According to r2SCAN with the gap of HSE06, with independent particles, La13Bi11O24Se12 in No. 38 has a film k at 633 nm of 0.00 and a refractive index n of the film at 633 nm of 2.75. At the r2SCAN with the gap of HSE06, with independent particles level, MgZn3Be4Te8 in P-4 shows a film k at 633 nm of 0.00 and a refractive index n of the film at 633 nm of 2.78. According to r2SCAN with the gap of HSE06, with independent particles, Pb2TiSnO6 in No. 99 has a film k at 633 nm of 0.00 and a refractive index n of the film at 633 nm of 2.42. According to r2SCAN with the gap of HSE06, with independent particles, Bi2MoO6 in No. 41 has a film k at 633 nm of 0.00 and a refractive index n of the film at 633 nm of 2.40. According to r2SCAN+rVV10 with the gap of HSE06, with independent particles, HgTiO3 in No. 167 has a film k at 633 nm of 0.00 and a refractive index n of the film at 633 nm of 2.69. At the r2SCAN with the gap of HSE06, with independent particles level, TlBiTi2O6 in No. 160 shows a film k at 633 nm of 0.00 and a refractive index n of the film at 633 nm of 2.63. According to r2SCAN+rVV10 with the gap of HSE06, with independent particles, MgGe2B12 in Imma has a film k at 633 nm of 0.01 and a refractive index n of the film at 633 nm of 3.24. According to r2SCAN with the gap of HSE06, with independent particles, YBi7Au4O18 in No. 1 has a film k at 633 nm of 0.00 and a refractive index n of the film at 633 nm of 2.55. At the r2SCAN with the gap of HSE06, with independent particles level, half-Heusler LiMgP in F-43m shows a film k at 633 nm of 0.00 and a refractive index n of the film at 633 nm of 2.69.